Cs2TiTe3 (Cmcm), (311) surface by r²SCAN+rVV10 => surface energy 0.24 J/m²
(103)-oriented AlLiGe₆ surface (P-1) by r²SCAN+rVV10 => surface energy 1.10 J/m²
(111)-oriented BeReWTa surface (F-43m) by r2SCAN meta-GGA (remark: perhaps lowered by a distortion) => surface energy 2.25 J/m²
(210)-oriented Al₃FeN₄ surface (P-43m) by r2SCAN meta-GGA => surface energy 3.14 J/m²
(110)-oriented mercury sulfide surface (C2/c) by r2SCAN meta-GGA => surface energy 0.16 J/m²
Tl3VSe4 (I-43m), (100) surface by r2SCAN meta-GGA => surface energy 0.18 J/m²
(21-31)-oriented InMg₂ surface (P-62m) by r2SCAN meta-GGA => surface energy 0.70 J/m²
(111)-oriented Ni₇Fe₃Gd₂ surface (Cmmm) by r2SCAN meta-GGA => surface energy 1.99 J/m²
(121)-oriented W₄YbC₄ surface (I4/m) by r2SCAN meta-GGA => surface energy 2.10 J/m²
(102)-oriented Zn₂GeSiN₄ surface (I-4) by r2SCAN meta-GGA => surface energy 2.23 J/m²
(-111)-oriented V₇SbO₂₀ surface (P1) by r²SCAN+rVV10 => surface energy 0.91 J/m²
(10-10)-oriented Sn₆In₆CdCs₆ surface (R-3) by r2SCAN meta-GGA => surface energy 0.22 J/m²
FeAlN2 (P-4m2), (114) surface by r2SCAN meta-GGA => surface energy 2.12 J/m²
(210)-oriented Pb₃CaTe₄ surface (Pm-3m) by r²SCAN+rVV10 => surface energy 0.48 J/m²
(111)-oriented ReZr₈ surface (C2/m) by r2SCAN meta-GGA (remark: perhaps lowered by a distortion) => surface energy 1.66 J/m²
(211)-oriented chalcopyrite-ordered GaInAs₂ surface by r²SCAN+rVV10 => surface energy 0.90 J/m²